Simulation summary

MgNiP2O7 (P1)
functional: r2SCAN+U
incompressibility: 120 GPa

MgVS2 (R-3m), temperature: 300, grain: 20
functional: r2SCAN+rVV10
relative weight of four-phonon processes in the scattering of heat-conducting phonons at room temperature (r2SCAN Boltzmann transport): 16.8 %
Λ50 at room temperature (phonon BTE, r2SCAN): 20.3 nm

Cu(BF4)F (C2/m)
functional: r2SCAN+U+rVV10
remark: the magnetic order is undecided
highest magnetic moment on any atom: 0.80 Bohr magnetons
μ_0M_s: 0.13 T
energetic preference for ferromagnetism over the lowest-lying alternative ordering: 0.0 meV per magnetic atom

MgIn2SnAs4 (#121)
functional: r2SCAN+rVV10
κL along a at room temperature (BTE, r2SCAN): 12.66 W/(m K)
component of the lattice thermal conductivity tensor along b at room temperature (DFT-r2SCAN, BTE): 12.66 W/(m K)
phonon thermal conductivity along the c axis at room temperature from r2SCAN Boltzmann transport calculations: 12.52 W/(m K)
Λ50 at room temperature (phonon BTE, r2SCAN): 275.3 nm
mean κ_lat at room temperature with no phonon–isotope scattering (r2SCAN phonon BTE): 12.71 W/(m K)
four-phonon contribution to the total scattering rate of heat-carrying phonons at room temperature (dispersion-corrected r2SCAN): 14 %

BaSnAs2 (#122)
functional: r2SCAN+rVV10
E_f: -0.74 eV/atom

RbZn2Sb2 (#164)
functional: DFT (r2SCAN)
calculated Eg: 0.00 eV

Ga2OF4 (P21/c), (10-1) surface
functional: DFT (r2SCAN)
ionization potential (IP): 10.40 eV

(110)-oriented TaNi2B2 surface (#139)
functional: DFT (r2SCAN)
work function: 4.43 eV

Nb4C3Br2 (#164)
functional: vdW-DF3-opt2
magnetic moment per atom: 0.00 μB per atom

(11-1)-oriented patronite VS4 surface
functional: r2SCAN+rVV10
surface energy σ: 0.16 J m-2

LiBiS2 (#156)
functional: DFT (r2SCAN)
incompressibility: 44 GPa

Li5Al10Nb3V2N20 (#4)
functional: DFT (r2SCAN)
high-frequency relative permittivity: 5.54
frequency of the lowest-lying optic mode at the zone centre: 49 1/cm
maximum zone-center phonon frequency with LO-TO splitting: 926 1/cm

(0001)-oriented Ti6HgB8C surface (#160)
functional: DFT (r2SCAN)
surface energy σ: 1.77 J m-2

YSc4O (#63)
functional: r2SCAN+rVV10
E_f: -0.97 eV/atom

La2Y5Ac4ScO18 (#14)
functional: DFT (r2SCAN)
magnetic moment per atom: 0.00 μB per atom

Mg5Ag2Sb4 (#121)
functional: DFT (r2SCAN)
G-modulus: 20 GPa
modulus of elasticity in tension: 53 GPa

Mn7Sb2S10 (#12)
functional: hybrid DFT (HSE06)
calculated minimum direct band gap: 2.00 eV

BaThIr2Si6 (#99)
functional: DFT (r2SCAN)
V/N: 18.5 Å³ per atom

(110)-oriented Heusler Co2MnGe surface
functional: DFT (r2SCAN)
work function: 4.63 eV

Zr2TiS3Cl3 (P21/m)
functional: r2SCAN+rVV10
G-modulus: 18 GPa
modulus of elasticity in tension: 45 GPa

K2YScO4 (#166)
functional: DFT (r2SCAN)
calculated Eg: 4.26 eV

SrGaAsTe (#36)
functional: DFT (r2SCAN)
magnetic moment per atom: 0.00 μB per atom

(131)-oriented BaAg8 surface (#65)
functional: DFT (r2SCAN)
surface energy σ: 0.73 J m-2

ScBO3 (C2/c), (30-1) surface
functional: DFT (r2SCAN)
surface energy σ: 0.94 J m-2

KSb3S5 (#14)
functional: r2SCAN+rVV10
E_f: -0.57 eV/atom

GeO2 (I41/amd), temperature: 300, bands: hse06, carriers: electrons, doping: 19
functional: strained cells' levels (r2SCAN, without spin-orbit coupling)
deformation potential constant E1 for electrons: 11.7 eV

C14H24 (#12)
functional: HSE06+D3
E_f: -0.12 eV/atom

WMoTeSe3 (#31), temperature: 600, bands: hse06, carriers: electrons, doping: 19
functional: r2SCAN's bands fitted to HSE06's (with spin-orbit coupling)
E_CBM − E_VBM of the bands used (HSE06+SOC): 1.23 eV

CaLaAg2O4 (P4/mmm), (102) surface
functional: DFT-PBEsol
surface energy σ: 0.35 J m-2

(001)-oriented GeSiB5 surface (#5)
functional: r2SCAN+rVV10
remark: may be polar
surface energy σ: 2.22 J m-2

KBiO3 (#63)
functional: hybrid DFT (HSE06)
calculated minimum direct band gap: 2.10 eV
ρ_calc: 6.49 g/cm^3
formation energy ΔEcp relative to the most competing phases: 52 meV atom⁻¹

Y2Pd2O7 (#227)
functional: DD-r2SCANH with spin-orbit coupling
DD-r²SCANH Eg(min. direct) − Eg(fundamental): 0.44 eV